Relaxed structures from a DFT study of the reaction RuF5* → RuF4* + F* on Ru(0001) precovered with 11.8 Si per nm²

They can include metastable forms and reference structures, such as a clean host or a free molecule. Learned potentials proposed many of the starting structures, and made any amorphous part.

A slab (Ru64Si12), relaxed in rev-vdW-DF2 with the first 32 atoms held:
76
Lattice="10.8425 0 0 -5.4212 9.3898 0 0 0 25" pbc="T T F"
Ru 0 1.565 6
Ru 2.711 1.565 6
Ru 5.421 1.565 6
Ru 8.132 1.565 6
Ru -1.355 3.912 6
Ru 1.355 3.912 6
Ru 4.066 3.912 6
Ru 6.777 3.912 6
Ru -2.711 6.26 6
Ru 0 6.26 6
Ru 2.711 6.26 6
Ru 5.421 6.26 6
Ru -4.066 8.607 6
Ru -1.355 8.607 6
Ru 1.355 8.607 6
Ru 4.066 8.607 6
Ru 1.355 0.783 8.138
Ru 4.066 0.783 8.138
Ru 6.777 0.783 8.138
Ru 9.487 0.783 8.138
Ru 0 3.13 8.138
Ru 2.711 3.13 8.138
Ru 5.421 3.13 8.138
Ru 8.132 3.13 8.138
Ru -1.355 5.477 8.138
Ru 1.355 5.477 8.138
Ru 4.066 5.477 8.138
Ru 6.777 5.477 8.138
Ru -2.711 7.825 8.138
Ru 0 7.825 8.138
Ru 2.711 7.825 8.138
Ru 5.421 7.825 8.138
Ru 0.009 1.571 10.21
Ru 2.722 1.572 10.229
Ru 8.12 1.579 10.223
Ru -1.355 3.9 10.236
Ru 1.363 3.915 10.206
Ru 6.772 3.899 10.222
Ru -2.712 6.268 10.215
Ru 0.004 6.265 10.24
Ru 4.099 8.582 10.232
Ru 5.437 1.555 10.26
Ru 4.078 3.933 10.274
Ru 2.734 6.243 10.264
Ru 5.38 6.278 10.274
Ru -4.084 8.58 10.252
Ru -1.335 8.591 10.255
Ru 1.36 8.598 10.295
Ru 1.372 0.809 12.312
Ru 4.057 0.768 12.342
Ru 9.487 0.825 12.269
Ru 1.312 5.442 12.345
Ru -1.39 5.465 12.323
Ru 6.786 5.466 12.309
Ru 6.805 0.797 12.444
Ru 0.013 3.1 12.369
Ru 2.664 3.104 12.351
Ru 5.427 3.106 12.39
Ru 8.152 3.146 12.438
Ru -2.701 7.827 12.369
Ru 2.752 7.824 12.402
Ru 0.005 7.806 12.567
Ru 5.45 7.858 12.745
Ru 4.051 5.426 12.853
Si 5.374 1.462 14.323
Si 1.413 2.244 14.315
Si -1.303 2.257 14.3
Si -2.755 4.811 14.295
Si -0.234 6.019 14.343
Si 2.301 6.289 14.345
Si 3.985 9.06 14.35
Si 3.945 3.498 14.362
Si 5.839 6.084 14.41
Si -1.388 8.655 14.385
Si 1.56 8.665 14.438
Si -3.86 8.907 14.355
